formula	symmetry	system	method	volume [Å3/atom]
BeTeSe (Se content 50.8%)	F-43m, No. 216	random mixed crystal	DFT-r2SCAN	19.8
Cu2Cd0.083Zn0.917GeSe4	I-42m, No. 121	random mixed crystal	DFT-r2SCAN	21.9
Cr2Ga0.5Al0.5C	P6_3/mmc, No. 194	random mixed crystal	DFT-r2SCAN	11.8
Fe0.25Zr0.75Pt3	Pm-3m	random alloy	DFT-r2SCAN	15.9
Rh0.75Hf0.25Sn	P213	random alloy	DFT-r2SCAN	18.9
C6H8BaN6O8	P-1	-	r²SCAN+rVV10	9.5
(Ni0.75Fe0.25)2B	I4/mcm, No. 140	random mixed crystal	DFT-r2SCAN	8.7
Cl7In2Sn2Tl	C2/m, No. 12	-	r²SCAN+rVV10	32.2